Calculated properties

MACE-MPA-0 (machine-learned potential) gives GeTi4C4Sn (I-4) a formation energy from the elements of 0.18 eV per atom.

PBEsol predicts that TiCr2 (Fd-3m) (at 12 GPa) has a density of states within about 0.2 eV of the Fermi energy of 0.525 states/eV per atom.

TPSSh gives tetragonal Cl4CsH2K (I422) a calculated direct gap E_g,dir of 6.477 eV.

HSE06 gives cubic potassium trichloronickelate(II) (Pm-3m) (remark: not the ground state; doubtful) a formation energy from the elements of -1.17 eV per atom.

PBEsol gives tetragonal Br2Cl4Rb2Te (I4/mmm) (uniaxial strain ε = +1.6% along [110]) a hole effective mass (harmonic mean over directions) of 1.215 m₀, an E_strained − E_unstrained of 0.134 meV per atom and a σ (uniaxial, tension positive) of 0.234 GPa.

r2SCAN0 predicts that trigonal Cd2Hg4S3Se3 (P3m1) (biaxially strained by +3.6% in the (0001) plane) has a calculated direct gap E_g,dir of 1.164 eV.

LAK predicts that orthorhombic N3NbTi2 (Immm) (biaxially strained by -2% in the (010) plane) has a density of states within about 0.2 eV of the Fermi energy of 0.407 states/eV per atom.

GFN1-xTB (tight binding) predicts that GaAl7P2As6 (Pm) (-2% biaxial strain in the (100) plane) has an E_strained − E_unstrained of 5.891 meV per atom and an average in-plane normal stress (+ tensile, − compressive) of -2.211 GPa.